At the LDA on r²SCAN+rVV10 geometries level, a free-standing (010) film of 6 cation layers cut from polar orthorhombic (Pca21) ZrO2 (polar axis c, 2×1 cell, bare, doped with 1 Ti for Zr per 54 Å² cell, dopants in the middle layers) (remark: not checked against measurements) shows a solution energy (taking up rutile TiO2 and giving off monoclinic ZrO2) of 0.176 eV per Ti and a magnitude of the change on doping in the vacuum-level step of 0.19 eV.
According to one-shot HSE06 on r²SCAN+rVV10 orbitals and geometries, an unsupported (111) nanosheet comprising 6 cationic layers of orthorhombic Pca21-Hf0.5Zr0.5O2 (polar axis c, Hf and Zr in alternate planes, with 1 × (OH⁻ added on the positive face and H⁺ added on the negative face), doped with 1 Ti for Hf per 45 Å² cell, dopants in the outermost cation layer at the polarization's negative face) (remark: not checked against measurements) has a solution energy (taking up rutile TiO2 and giving off monoclinic HfO2) of 0.174 eV per Ti.